Computed values

compound; space group; method; conduction-band effective mass [m0]
K3I2Br; #164; r2SCAN+rVV10; 0.37
NaCa4B3O9; #40; DFT (r2SCAN); 0.59
KBe2BO3F2; #155; DFT (r2SCAN); 0.59
In2RbCsCl8; #82; r2SCAN+rVV10; 0.66
ThBaAs2; #166; r2SCAN+rVV10; 0.28
Cu3PSe2S2; Pmn21; DFT (r2SCAN); 0.34
Na2DyWO8P; #73; DFT (r2SCAN); 3.60
HoNa3I6; #5; r2SCAN+rVV10; 1.40
Nd2W2O9; P21/c; DFT (r2SCAN); 4.00
Ba2LiNaBr6; #14; r2SCAN+rVV10; 0.35
C14H14N8NiO2; #14; r2SCAN+rVV10; 12.00
PtBaCl4; #119; r2SCAN+rVV10; 0.99
CrLaSe3; #62; DFT (r2SCAN); 0.66
CrMnMg14O16; #47; r2SCAN+U; 2.90
C12H14O4S3; P-1; r2SCAN+rVV10; 5.60
CsAgNiCl6; P312; r2SCAN+U+rVV10; 13.00
Cs2NaAu3(CN)6; P63/mmc; DFT (r2SCAN); 0.43
C32H34Cl4O6W2; #2; r2SCAN+rVV10; 23.00
Bi4(BO3)4(O2); P-1; DFT (r2SCAN); 9.40
Sn2TiO6; #136; DFT (r2SCAN); 1.10
Sr2ZrTiO6; P4mm; DFT (r2SCAN); 0.78
C16H8S3; #31; r2SCAN+rVV10; 7.20
BaLa2GeN4; Cmcm; DFT (r2SCAN); 0.48
Rb2SeO4; #62; DFT (r2SCAN); 0.55
Ca6N3I2Br; #164; DFT (r2SCAN); 0.61
C6H12PON3; #160; r2SCAN+rVV10; 1.10
Ga4NiCdO8; #160; r2SCAN+U; 0.26
Cs2WBrF6; C2/m; r2SCAN+U; 39.00
HfVBr6; P-31m; r2SCAN+U+rVV10; 1.70
C14H14BrNO3; #2; r2SCAN+rVV10; 3.50
RhIn7GeO8; #216; DFT (r2SCAN); 0.19
In2ZnTe2Se2; #1; r2SCAN+rVV10; 0.15